DFT results

Compound & Case & Method & Remark & d_max(C-H) within the adsorbate [Å] & C–C bond distance in the adsorbate [Å] & C–O bond length in the adsorbate [Å] & O–H bond length in the adsorbate [Å] \\
\hline
CH₃CH₂OH adsorbed on (111)-oriented iridium after prior adsorption of 1.9 C₅H₅ groups per nm² & simulation cell of 1.61 nm² in the surface plane & rev-vdW-DF2 & the layer has a lower arrangement that the search missed & 1.11 & 1.51 & 1.45 & 0.99 \\